* PtCoO2 delafossite, -0.75% (0001) biaxial strain: DFT (PBE) (remark: doubtful) density of states within about 0.2 eV of the Fermi level 0.214 states/eV per atom
* Ge2VSbTe5 (P3m1): DFT (LDA) density of states within about 0.2 eV of the Fermi level 0.452 states/eV per atom, spin polarisation near the Fermi level 91.45 %, largest spin moment on one atom 1.967 μB
* ordered VSi0.75Ge0.25 (Pmmm): TPSS density of states within about 0.2 eV of the Fermi level 0.710 states/eV per atom
* Fe4Co (I4/mmm): DFT (LDA) density of states within about 0.2 eV of the Fermi level 0.747 states/eV per atom, spin polarisation near the Fermi level 20.01 %, largest spin moment on one atom 2.542 μB
* ordered W0.5Mo0.5S3 (Amm2): optB86b-vdW density of states within about 0.2 eV of the Fermi level 0.339 states/eV per atom
* Zr2AlC MAX phase (P63/mmc): DFT (PBE) density of states within about 0.2 eV of the Fermi level 0.329 states/eV per atom
* Ba2LaNbO6 (P4/mmm), 7.5 GPa: DFT (LDA) density of states within about 0.2 eV of the Fermi level 0.183 states/eV per atom
* MoRe (Pm-3m), at 16 GPa: DFT (PBE) density of states within about 0.2 eV of the Fermi level 0.907 states/eV per atom, mean Fermi velocity 6.451 10⁵ m/s
* rutile-type TaO2, +2.25% [001]/[100] shear strain: DFT (r2SCAN) density of states within about 0.2 eV of the Fermi level 0.373 states/eV per atom
* HFeS2 (Cmcm): DFT (PBEsol) (remark: doubtful) density of states within about 0.2 eV of the Fermi level 0.738 states/eV per atom
* Fe2PtNi (I4/mmm): DFT (PBE) density of states within about 0.2 eV of the Fermi level 0.634 states/eV per atom, mean Fermi velocity 4.469 10⁵ m/s, spin polarisation near the Fermi level -50.43 %, largest spin moment on one atom 2.970 μB
* ZrCu (P4/nmm), keeping the ZrAg lattice: DFT (r2SCAN) density of states within about 0.2 eV of the Fermi level 0.616 states/eV per atom, mean Fermi velocity 4.360 10⁵ m/s